Computed values

bilayer WSSe at the midpoint between AbA/BcB and AbA/CaC stacking (bottom layer Se-W-S, top layer S-W-Se, read upward), under -2% biaxial strain, stacking listed bottom to top, anions in uppercase
functional: r2SCAN+rVV10
remark: not checked against measurements
total energy referenced to the AbA BcB-stacked structure: 13.99 meV per unit cell
van der Waals gap (distance between facing atomic planes): 3.222 Å